Calculated properties

With HSE06, we obtain for cotunnite-type magnesium hydride a calculated band gap of 2.8 eV.
With HSE06, we obtain for scandium oxyfluoride (ScOF) (space group I4̄m2, No. 119) a calculated band gap of 5.6 eV.